Calculated properties

step SiH3CH3* → SiH2CH3* + H* on Cp-precovered NiSi(111) (Ni/Si termination, 1.9 Cp nm⁻²), 1.54 nm² of surface per periodic cell / r2SCAN+rVV10//rev-vdW-DF2 (remark: the same calculation in rev-vdW-DF2 missed its lab check on clean surfaces' barriers) / reverse activation barrier from the separately adsorbed products 1.50 eV